Simulation summary

the aqueous oxidation of the In-Sb bond of InCl2(H2O)-SbH2 (a cluster model of InSb) by H2O2, 3 further explicit waters, etchant at 1 mol/L, multistep oxidation / ωB97M-V/SMD//B3LYP-D4 (remark: this method missed its lab check; the metal has fewer neighbors than in many solids, so may react far more easily than its film; the metal may hold too few waters; ωB97M-V's barriers on metals are below measured ones) / log10 of the Eyring rate constant per bond (s⁻¹) at 25 °C and 1 M etchant: -8.2
the aqueous cleavage of the Si-Si bond of SiF-Si at a corner of a ten-atom cage cut from silicon and capped with H, as on a (111) face (a cluster model of silicon) by acid hydrolysis with H3O⁺, 3 further explicit waters, etchant at 1 mol/L, associative path / PBE0-D3(BJ)/SMD//B3LYP-D4 (remark: this method missed its lab check; the change with temperature is unreliable; rough, as its top isn't a saddle; a lower path may exist; probably too high, as the hydronium must stay beside the bond) / log10 of the Eyring rate constant per bond (s⁻¹) at 80 °C and 1 M etchant: -13.4 / log10 of the Eyring rate constant per bond (s⁻¹) at 160 °C and 1 M etchant: -10.5
the aqueous cleavage of the Si-N bond of SiF3-NHBH2 (a cluster model of SiBN) by OH⁻, 3 further explicit waters, etchant at 1 mol/L, associative path / LC-ωPBE-D3(BJ)/SMD//B3LYP-D4 (remark: this method missed its lab check; the change with temperature is unreliable; ωB97M-V's Si-N barriers are far below those from measured etch rates) / log10 of the Eyring rate constant per bond (s⁻¹) at 80 °C and 1 M etchant: -1.1
the aqueous cleavage of the Si-Si bond of SiF3-SiH2SiH3 (a cluster model of silicon) by water, 3 further explicit waters, in pure water, associative path / ωB97M-V/C-PCM//B3LYP-D4 (remark: this method missed its lab check; the change with temperature is unreliable) / per-bond log10 TST rate (rate in s⁻¹) in water alone at T = 80 °C: -3.5 / per-bond log10 TST rate (rate in s⁻¹) in water alone at T = 160 °C: -1.9
Si–O bond scission in Si(OH)3-OSi(OH)2F, a molecular model of SiO2, via acidic hydrolysis with H3O⁺ in water, 3 further explicit waters, etchant at 1 mol/L, associative path / LC-ωPBE-D3(BJ)/SMD//B3LYP-D4 (remark: this method missed its lab check; the change with temperature is unreliable; a structure keeps a stray imaginary mode; probably too high, as the hydronium must stay beside the bond) / log10 of the Eyring rate constant per bond (s⁻¹) at 80 °C and 1 M etchant: -2.2 / log10 of the Eyring rate constant per bond (s⁻¹) at 160 °C and 1 M etchant: -1.5
wet-etch step in which aqueous H3O⁺ cleaves the Si-Si bond of the Si cluster model Si(SiH3)2F-SiH3 by acid hydrolysis, 3 further explicit waters, etchant at 1 mol/L, associative path / ωB97M-V/C-PCM//B3LYP-D4 (remark: this method missed its lab check; the change with temperature is unreliable; probably too high, as the hydronium must stay beside the bond) / log10 of the Eyring rate constant per bond (s⁻¹) at 80 °C and 1 M etchant: -18.2 / log10 of the Eyring rate constant per bond (s⁻¹) at 160 °C and 1 M etchant: -14.5
aqueous-phase oxidation of GeH(OH)2-SiH3 (a model cluster for SiGe) with H2SO5 at the Ge-Si bond, 3 further explicit waters, etchant at 1 mol/L, its parts already together, multistep oxidation / LC-ωPBE-D3(BJ)/SMD//B3LYP-D4 (remark: this method missed its lab check; the change with temperature is unreliable; ωB97M-V's barriers for Ge and SiGe are far above those from measured etch rates) / log10(k_Eyring/s⁻¹) per bond at 80 °C with 1 mol/L pre-associated etchant: -1.6 / log10(k_Eyring/s⁻¹) per bond at 130 °C with 1 mol/L pre-associated etchant: -1.1
aqueous cleavage of the Si-H bond of SiF3-H by F⁻ with NH4⁺, 3 further explicit waters, etchant at 1 mol/L, its parts already together, associative path / PBE0-D3(BJ)/SMD//B3LYP-D4 (remark: this method missed its lab check; the change with temperature is unreliable) / log10(k_Eyring/s⁻¹) per bond at 80 °C with 1 mol/L pre-associated etchant: 3.6